Computed values

Within PBE, gallium aluminum arsenide (Ga2AlAs3) (space group Cc) is found to have a crystallographic density Dx of 4.540 g/cc, an avg. NN distance rNN of 2.487 Å, a unit-cell parameter a of 7.050 Å, a lattice parameter b of 12.21 Å, a lattice constant c of 7.051 Å and a ∠(a, c) of the conventional cell of 109.5 deg.
Al2 As4 Bi1 In3 (space group R3m) was studied in PBE+D3, where its formation energy from the elements equals -0.20 eV per atom.
zinc tin nitride (ZnSnN2) (space group P-4m2) was studied in PBE+D3, where its compression modulus equals 128 GPa.
Within PBEsol, palladium phosphide (PdP2) (space group C2/c) (+1.5% biaxial (001) strain at constant perpendicular cell length) (remark: without LO-TO splitting) is found to have a highest-frequency Γ mode without LO–TO splitting of 440 cm^-1.
yttrium scandium aluminum nitride (YSc2AlN4) (space group P2/m) (ε_[010] = -1.5%, uniaxial) was studied in PET-OMAD-S (machine-learned potential), where its energy relative to the unstrained structure equals 2.636 meV per atom and its uniaxial stress (tension positive) equals -5.133 GPa.
magnesium zinc oxide (MgZnO2) (space group Cm) (-3% uniaxial deformation along [100], cell otherwise fixed) was studied in PBEsol, where its energy relative to the unstrained structure equals 6.428 meV per atom and its uniaxial stress (tension positive) equals -5.494 GPa.
Within WC, the Fe-Co-Pd compound Fe2CoPd (space group P4/mmm) is found to have a net magnetic moment μ of 1.84 μB/atom.
Cl1 Mg2 N1 (space group R-3m) (sheared by +4.5% between the [11-20] and [1-100] axes) was studied in LDA, where its energy relative to the unstrained structure equals 7.934 meV per atom and its shear stress component equals 4.125 GPa.